First-principles data

Within transition-state theory with Eckart tunneling on PBE0-D3(BJ)//ωB97X-D3(BJ), the protonolysis reaction GeCl(OCH3)3(g) + CH3OH(g) → Ge(OCH3)4(g) + HCl(g) (remark: the same calculation in ωB97M-V missed its lab check on rates) is found to have a log10(k_∞/cm³ molecule⁻¹ s⁻¹) at 100 °C of -22.3, a log10(k_∞/cm³ molecule⁻¹ s⁻¹) at 200 °C of -20.7, a log10(k_∞/cm³ molecule⁻¹ s⁻¹) at 300 °C of -19.7 and a log10(k_∞/cm³ molecule⁻¹ s⁻¹) at 400 °C of -18.9.
bond cleavage in Mo(NH3)(PF3)* yielding Mo(NH2)(PF3)* and H* on the Mo/N-terminated (001) facet of β-phase Mo2N was studied in RPBE//rev-vdW-DF2 (remark: this method puts whole depositions too far uphill), where its reaction energy with each species adsorbed separately equals -0.83 eV.